Calculations on monoclinic InGa2AlN2P2 (Pm, #6) with PET-OMAD-S (machine-learned potential) yield a ΔH_mix relative to Ga3AlN2P2 (R3m) and In3AlN2P2 (R3m) of -32.44 meV/atom.